crystal	symmetry	case	theory	remark	result
CuAl5S8	F-43m	neutral Al vacancy (6-fold site), 28-atom cell, from the pure elements	PBE+D3	doubtful: it includes the strain energy of another functional's geometry	defect formation enthalpy ΔH_f 5.12 eV
KLaHf2O6	I-42m, tetragonal	(100) face, thickness t = 8.5 Å	DFT (PBEsol)	-	specific surface energy 1.20 J/m^2
Cu4NH	P-42m	neutral H vacancy, under +1.2% of biaxial strain in the (001) plane, 24-atom cell	vdW-DF2	doubtful: it relaxed to a cell whose proportions differ from the given one's by over 8%	total magnetic moment per cell 0.003 μB; maximum site-projected spin moment 0.000 μB
ordered Sn0.5Ge0.5S0.5Te0.5	R3m, rhombohedral	In_Ge center, 1 out of 7	PET-OMAD-S (machine-learned potential)	doubtful: it includes the strain energy of another functional's geometry	substitution energy E_sub -0.29 eV
MgCdZnO3	P3m1, trigonal	-	DFT (PBE)	-	lattice parameter a 3.138 Å; length of lattice vector c 7.793 Å
indium bismuthide	P4/nmm, tetragonal	(100) face, thickness t = 9.8 Å	DFT (PBE)	doubtful	D(E) averaged from about 0.2 eV below to about 0.2 eV above E_F 0.394 states/eV per atom
Si2CGe	P3m1, trigonal	v_Ge^0 center, biaxially strained by +2% in the (0001) plane (ordered-cell indices), supercell of 36 atoms	GFN1-xTB (tight binding)	-	D(E) averaged from about 0.4 eV below to about 0.4 eV above E_F 0.244 states/eV per atom
AlB2-type YB2	P6/mmm	N substituting for B, under -1% of biaxial strain in the (0001) plane, 1 in 16	DFT (PBE)	-	substitution energy E_sub 0.23 eV
NaAg2SbS4	I-42m, tetragonal	-	DFT-LDA	-	lattice parameter a 6.067 Å; length of lattice vector c 10.30 Å; density ρ 4.279 g/cm³; mean nearest-neighbour (NN) spacing 2.439 Å; closest atom–atom distance 2.369 Å
titanium disilicide	-	slab cut parallel to the (100) plane, ~7 Å thick	DFT-LDA	-	computed E_g 0.00 eV
MgCd2Zn3O6	P31m	-	HSEsol	doubtful: it includes the strain energy of another functional's geometry	ΔE_mix vs. P3m1 CdZnO2 and P3m1 MgZnO2 -10.17 meV per atom
LaSbTe	P4/nmm, tetragonal	(100) face, thickness t = 11.1 Å	DFT-LDA	-	work function φ 4.57 eV